formula	symmetry	system	functional	result	measured
baddeleyite titanium dioxide	-	at 8 GPa	HSE	calculated bandgap energy 3.7 eV	TiO2 (TiO2(B)): band gap 3.0 eV (n-type)
TaNbO5	#26	-	GGA-PBE	CBM effective mass 0.79 mₑ	-